Formula  Case  Method  Remark  ¹⁷O quadrupolar coupling constant C_Q [MHz]
amorphous In-Ga-O with In:Ga = 1:2  O atom (bonded to 3 In and 1 Ga; 2.64 Å from the defect) at an O vacancy holding one H (charge -1; as H on metal; the missing O was bonded to 1 In and 2 Ga; nearest metals Ga at 1.5 Å, In at 1.6 Å, Ga at 2.3 Å, Ga at 3.3 Å and In at 3.4 Å)  HSE06 on r2SCAN geometries  such values missed their lab check; a learned potential made the glass; metals trap two of the electrons, and in HSE06 such forms are almost never as stable as charge +1  3.00